Simulation summary

A sheet of SnGeSb4Te8 (Pm, No. 6) (1 layer thick) was studied in HSE06+D3(BJ), where its calculated lowest direct band-gap energy E_dir equals 0.564 eV. A (100) film of potassium cuprate(III) (~9 Å thick) was studied in HSE06 hybrid DFT, where its calculated lowest direct band-gap energy E_dir equals 2.864 eV. A (11-20) film of Y2CF2 (about 7 Å thick (on the ordered crystal's own axes)) was studied in HSEsol, where its calculated lowest direct band-gap energy E_dir equals 1.925 eV. A sheet of LuSbI6 (C2) (1 layer) was studied in HSE06+D3, where its calculated lowest direct band-gap energy E_dir equals 3.452 eV. the Ag2MgSiTe4(100) surface (I-42m, No. 121) (slab thickness = 12.6 Å) was studied in HSE06 hybrid DFT, where its calculated lowest direct band-gap energy E_dir equals 1.402 eV. A sheet of Ga2In2Se3Te (Pm, No. 6) (1 layer thick) was studied in vdW-DF2, where its calculated lowest direct band-gap energy E_dir equals 0.943 eV. The (110) surface of GaVO4 (Cmcm) (4.6 Å film) was studied in HSE03, where its calculated lowest direct band-gap energy E_dir equals 3.760 eV. The (101) surface of YSeF (P4/nmm) (10.1 Å film) was studied in HSE06 hybrid DFT, where its calculated lowest direct band-gap energy E_dir equals 2.620 eV.